{"compound": "InNi₄Sb", "space_group": "#187", "system": "spin-orbit: if heavy", "method": "the Boltzmann equation for a metal (r²SCAN, scaled by Ziman's formula, with PBEsol's spin-orbit correction)", "electrical resistivity due to phonon scattering at 77 K in the Ziman approximation, using r2SCAN with any correction for spin-orbit interaction [μΩ cm]": 4.81}